- TiMo (space group Pm-3m): r2SCAN bulk modulus 180 GPa
- PtAl (space group Pm-3m), with the lattice vectors of NiAl: PBEsol bulk modulus 466 GPa
- LuAlN2 (space group P4/mmm): PBE bulk modulus 193 GPa
- HfPbSi2O8 (space group Pmmm): SevenNet-l3i5 (machine-learned potential) bulk modulus 178 GPa
- VTiSi (space group F-43m): MACE-MPA-0 (machine-learned potential) (remark: doubtful: the cell is unstable against strain in DFT) bulk modulus 112 GPa
- SnSiO4 (space group P-3m1): PBEsol bulk modulus 102 GPa
- TaTiGeSi3 (space group C2): PET-MAD-S 1.6 (machine-learned potential) bulk modulus 147 GPa
- zincblende CdSe (space group F-43m): PBE+D3(BJ) bulk modulus 49 GPa [measured: CdSe (P63mc): bulk modulus 55 GPa]
- Ni3Cu3Si2 (space group Pmm2): PET-OMat-S (machine-learned potential) bulk modulus 177 GPa
- SC16 GaAs (space group Pa-3): r2SCAN bulk modulus 70 GPa [measured: GaAs (zincblende, F-43m): bulk modulus 74.8 GPa]
- CrGeO4 (space group Cmmm): SevenNet-l3i5 (machine-learned potential) bulk modulus 220 GPa
- Mg2CdZnSe4 (space group Pm): PET-MAD-S 1.6 (machine-learned potential) bulk modulus 51 GPa